GeSiO4 (Cmmm), +1% uniaxial strain along [010] by r2SCAN0 (remark: doubtful: it includes the strain energy of another functional's geometry) => energy difference ΔE with respect to the unstrained lattice 4.618 meV/atom
ordered CdSe₀.₅Te₀.₅ (P3m1, no. 156), -0.8% biaxial strain in the (0001) plane by PBE+D3 => energy difference ΔE with respect to the unstrained lattice 0.941 meV/atom, average in-plane stress (tensile positive) -0.566 GPa
C36 Co₂Ti (P6₃/mmc, no. 194), -2% uniaxial strain along [0001] by MEAM (force field) => energy difference ΔE with respect to the unstrained lattice 3.783 meV/atom, tension-positive uniaxial stress -5.021 GPa
TiSiC2 (P3m1), -1.6% uniaxial strain along [11-20] by GGA-PBEsol => energy difference ΔE with respect to the unstrained lattice 2.923 meV/atom, tension-positive uniaxial stress -4.736 GPa